formula; symmetry; case; functional; plasma energy of the free electrons [eV]
CsRhPd2Sb2; P-3m1, trigonal; wavelength: 633, thickness: 10; PBEsol, from the optical spectrum; 4.31
Ba2Ir2I; R-3m, rhombohedral; wavelength: 1550, thickness: 10; PBE, from the optical spectrum; 2.48